Calculated properties

According to B3LYP-D4/C-PCM, the fifth transition state in the aqueous cleavage of the Hf-O bond of Hf(OH)3-OZr(OH)3 (a cluster model of doped or mixed HfO2) by H3PO4 (3 further explicit waters, etchant at 1 mol/L, a path on which the metal first binds the new group; at this point: Hf-O breaks) has a Hf–O distance to the leaving group of 3.024 angstrom and an imag. freq. (abs. value) of 78 cm-1. According to DFT (LDA), wurtzite AlN with B on 8.33% of the cation sites and La on 8.33% of the cation sites (stress-free, one quasi-random Al40B4La4N48 cell) has a v_L along c at constant D of 9.53 km/s. At the scalar-relativistic ωB97M-V level, a two-atom system of uncharged C and Hf in free space (lowest electronic state found, relative to the separate atoms) (remark: not checked against measurements; lacks spin-orbit coupling, which matters here) shows an interatomic potential energy U(r) at r = 1.4 Å of 0.798 eV, an interatomic potential energy U(r) at r = 1.5 Å of -1.725 eV and an interatomic potential energy U(r) at r = 1.6 Å of -3.171 eV. According to HSE06 on r²SCAN geometries, an In atom (bonded to 5 O; 3.98 Å from the defect) at an O vacancy holding two H (charge +2; as one H on metal and a hydroxyl; the missing O was bonded to 1 In and 2 Ga; nearest metals Ga at 1.7 Å, In at 2.2 Å, Ga at 2.5 Å, Zn at 3.0 Å and Ga at 3.5 Å) in low-density non-crystalline InGaZnO4 (mass density 5.53 g/cm³) (remark: such values missed their lab check, which had only other elements; a learned potential made the glass; the sign means little, as η is near 1) has a C_Q(¹¹⁵In) of -217 MHz. At the r²SCAN+rVV10 level, a surface Al atom (bonded to 3 O, and to S of the adsorbate; 0.3 Å above the adsorbate-free surface's top heavy atom) beside intact adsorbed EtSH on pristine (0001) facet of α-phase Al2O3 (coverage 0.73 per nm²) shows a shortest Al–O bond of 1.71 angstrom, a longest Al–O bond length of 1.72 angstrom and an Al(surface)-S(adsorbate) bond distance of 2.41 angstrom. At the CCSD(T)//PBE0-D3(BJ) level, the gas-phase reaction SiHMe(OEt)2 + NH3 → SiH(NH2)(OEt)2 + CH4 shows a reaction enthalpy at 298 K of -68.5 kJ/mol. At the r²SCAN+rVV10 level, the reaction C3H9Si* + H2 → C3H10Si + H* at a full inhibitor layer of hexamethyldisilazane (bound by SiMe3(NHSiMe3) + H* → SiC3H9* + SiC3H11N; 2.8 per nm²) on amorphous SiO2 with 4.1 OH per nm² (1.45 nm² cell) (remark: this method missed its lab check on layers' densities and losses; one patch of a glass that a learned potential made; the slab has a lower form) shows a barrier height measured from the adsorbed state of 2.48 eV, a transition-state level, with the zero of energy at the separated reactants of 2.46 eV, an energy of the adsorbed products relative to the separated reactants of 0.84 eV, an E(separated products) − E(separated reactants) of 1.23 eV and a reaction energy for desorption of the gaseous product of 0.39 eV. According to scalar-relativistic LDA, a two-atom system of uncharged Cl and Ru in free space (lowest electronic state found, classical scattering by the repulsive part of the potential, by centre-of-mass energy) (remark: not checked against measurements) has a momentum transfer cross-section σ_mt at a collision energy of 100 eV of 3.66 Å², a momentum transfer cross-section σ_mt at a collision energy of 300 eV of 2.33 Å², a momentum transfer cross-section σ_mt at a collision energy of 1000 eV of 1.23 Å² and a momentum transfer cross-section σ_mt at a collision energy of 3000 eV of 0.599 Å². At the vdW-DF2 level, HfCp2Cl2 adsorbed on bare TiN(100) (coverage 0.86 per nm², intact) (remark: the same calculation in r2SCAN+rVV10 missed its lab check) shows an adsorption energy E_ads (negative = exothermic) of -0.91 eV. According to HSE06 on r²SCAN+rVV10 geometries, tetragonal (P42/nmc) ZrO2:Al with Al at a cation-site fraction of 6.25% and compensating V_O at an O-site fraction of 1.56% (clamped to the polar phase's (001) plane at 0% biaxial strain, in its own lowest orientation, one quasi-random Zr30Al2O63 cell) (remark: not checked against measurements) has a highest occupied energy level vs. that of the ferroelectric Pca2_1 film, aligned on the anions of -0.14 eV and a conduction-band-minimum shift from the polar Pca21 film's value, anion-aligned of 0.07 eV. At the ωB97M(2)//PBE0-D3(BJ) level, the gas-phase reaction MoHBr3 → MoBr2 + HBr (remark: not checked against measurements) shows a reaction enthalpy at 298 K of 202.5 kJ/mol. According to HSE06-D3(BJ)//r²SCAN+rVV10 with a ωB97M-V cluster correction, the reaction C (second layer) + Si (top layer) → C (top layer) + Si (second layer) (direct exchange between the top two layers; the two bonded atoms swap places directly, with no adatom or vacancy to help) on H-covered Si(001)-2×1 (2.36 nm² cell) (remark: not checked against measurements) has a Δ_rE of -0.38 eV. According to r²SCAN+rVV10, the reaction HfCl4 → HfCl3* + Cl* (dissociative adsorption) on clean (101) facet of anatase TiO2 (1.16 nm² cell) (remark: this method missed its lab check on barriers; a higher saddle may lie on the way) has a ΔE‡ (from the adsorbed state) of 1.01 eV, a ΔE‡ measured from the infinitely separated reactants of -1.63 eV and an activation energy of the reverse reaction of 0.29 eV. According to r²SCAN-D4//ωB97X-D3(BJ), gaseous IrI(CO) (name: carbonyliodoiridium) (remark: not checked against measurements; a ground state's spin is unsure; probably a little low, as the bonds to iodine come out too short) has an EA_v of 3.03 eV. At the DFT-PBEsol level, polar orthorhombic (Pca21) Hf0.5Zr0.5O2 with La on 18.8% of the cation sites and compensating vacancies on 4.69% of the O sites (stress-free, one quasi-random Hf13Zr13La6O61 cell) (remark: not checked against measurements) shows a bulk modulus (Voigt–Reuss–Hill average) of 184 GPa and a G_H of 79 GPa. At the HSE06 on r²SCAN geometries level, Cl interstitial at the 90° Shockley partial dislocation in cubic Si (elemental silicon) in Fd-3m (Burgers vector 1/6⟨112⟩, line along ⟨110⟩, glide plane (111), core structure: glide set, with the double-period reconstruction, one defect per 15.4 Å of line) (remark: the same calculation in r2SCAN missed its lab check) shows a binding energy to the dislocation in charge state +1 (positive = attractive) of 1.75 eV. According to HSE06 (partly with r²SCAN force constants) + T-matrix and Boltzmann transport, Ti on In's site in zinc-blende InP in F-43m (charge +1, no free-carrier scattering, 1e20 defects/cm³) (remark: the same calculation in r2SCAN missed its lab check on dopants that give free carriers; the defect's scattering is probably a little low) has a κ_L (300 K, boundary MFP 20 nm) of 3.87 W/(m K), a κ_L (300 K, boundary MFP 100 nm) of 8.62 W/(m K) and a κ_L (300 K, boundary MFP 1000 nm) of 17.5 W/(m K). At the r²SCAN+rVV10 level, the etch step CH3F(g) → CH3 (on 1 N) + F (on 1 Si) (CH3F breaking its C-F bond) on bare β-Si3N4(0001) (1.50 nm² cell) (remark: the surface is metastable, as it has a lower form) shows a scissile F–C bond length in the transition structure of 2.08 angstrom and a lower bound on the wavenumber of the unstable (imaginary) mode at the TS of 341 cm-1. At the DFT-HSE06 level, interstitial oxygen in amorphous indium gallium zinc oxide (In:Ga:Zn = 1:4:1) (at a site where it rests at charge 0 as a peroxide ion, with O bonded to Ga at 1.92 Å, Ga at 1.95 Å, and O bonded to Ga at 2.03 Å, Zn at 2.06 Å, Fermi level at the conduction band minimum, against ½O2) (remark: a learned potential made the glass; not checked against measurements, and a related check on crystals missed; one site in one model) shows an E_form, charge state 0 of 0.77 eV and an E_form, charge state -2 of -1.17 eV. At the rev-vdW-DF2 level, the CCCCC adsorbate on Ru(0001) shows a shortest adsorbate-to-substrate C–Ru bond distance of 2.07 angstrom and a C–C bond length in the adsorbate of 1.37 angstrom. At the transition-state theory on PBE0-D3(BJ) level, the gas-phase reaction NbCl5 + H2O → NbCl4(OH) + HCl (remark: not checked against measurements; the barrier from the reactants' complex may be much higher) shows a log10 of the rate per molecule in s⁻¹ at a co-reactant partial pressure of 100 Pa and 200 °C of 1.3, a log10 of the rate per molecule in s⁻¹ at a co-reactant partial pressure of 100 Pa and 300 °C of 1.6 and a log10 of the rate per molecule in s⁻¹ at a co-reactant partial pressure of 100 Pa and 400 °C of 1.9. At the rev-vdW-DF2 level, PH(ad) → H(ad) + P(ad) on IrSi(011) (Si termination, b < a < c) shows a length of the breaking P-H bond in the transition state of 2.00 angstrom, a modulus of the imaginary harmonic frequency of the transition structure on a rigid slab of 287 cm-1, a Bader charge on the adsorbate in the transition state (net) of -0.28 e and a ZPE correction to E_a,fwd of -0.07 eV. At the transition-state theory on rev-vdW-DF2//r²SCAN+rVV10 (no better than guessing on published processes) level, the initial uptake of tetrakis(ethylmethylamido)hafnium after the inhibitor butanal (100 Pa; a full layer wherever it stays) on clean W(110) vs. a-Si3N4 bearing 4.3 NH2/nm² and 4.3 NH/nm² (precursor at 10 Pa) (remark: this method missed its lab check on sticking probabilities; first steps on ideal surfaces, not a film's selectivity; one patch of a glass that a learned potential made; the slab has a lower form; this approach missed its lab check on selectivity; uptake on W(110) may be too high) shows a log10 of the uptake selectivity for W(110) over Si3N4 (ratio of rates) at 150 °C of -25.7, a log10 of the uptake selectivity for W(110) over Si3N4 (ratio of rates) at 250 °C of -21.2 and a log10 of the uptake selectivity for W(110) over Si3N4 (ratio of rates) at 350 °C of -18.2. According to DFT-r2SCAN, a B–H defect pair (B(Ge)–H(i)) in zinc-blende Si0.5Ge0.5 in F-43m (an ordered alloy, charge 0, C3v symmetry, local vibrational mode: the highest of 6, an asymmetric B-H-Si stretch) has a proportion of the vibrational mode's kinetic energy localised on the hydrogen of the defect of 0.98 and an angular deviation from ⟨111⟩ of the motion of the hydrogen atom in the defect of 0 deg.